* Pt on InAlAs2(110): r2SCAN with HSE06 band edges (remark: this method failed a lab check: a barrier's change between two contacts on one III–V crystal; this method failed a lab check: a barrier's change between two nitrides or other such compounds on Si or Ge) ΦBn 0.54 eV
* Ba3Nb2O2(PO4)4 (space group P-1, triclinic), Ti substituting for Nb, in the growth that favours it most: r2SCAN with HSE06 band edges formation energy (EF = Eg/2) 0.76 eV
* CsPbPO4 (space group Pnma), at 300 K: r2SCAN meta-GGA median phonon mean free path for heat conduction 4.8 nm
* LiPb2CeSe4 (space group P2/m, monoclinic): r2SCAN+rVV10 mean atoms-in-molecules (AIM) basin volume for Li 4.4 Å3, mean atoms-in-molecules (AIM) basin volume for Pb 25.4 Å3, mean atoms-in-molecules (AIM) basin volume for Ce 21.2 Å3, mean atoms-in-molecules (AIM) basin volume for Se 35.4 Å3
* Zr3Fe2In3 (space group P-62m): r2SCAN + spin-orbit coupling zirconium orbital moment m_orb for S ∥ c -0.022 μ_B, orbital moment of Zr for a-axis magnetisation -0.019 μ_B
* PtP2O7 (space group P21/c): r2SCAN + spin-orbit coupling 900 K intrinsic carrier concentration 1.7e+15 per cm³
* MgAgAu2Zn2 (space group P-3m1): r2SCAN meta-GGA electric field gradient Vzz at Au 9.60 ×10²¹ V/m², gold electric field gradient (EFG) asymmetry parameter 0.00, absolute value of the nuclear quadrupole coupling constant of gold 127 MHz, highest NQR transition frequency for Au 63.5 MHz
* Y2MnAlC (space group P4/mmm): r2SCAN meta-GGA critical temperature for antiferromagnetic order 610 K, T_ord (mean field) 1110 K, magnon energy bandwidth 243 meV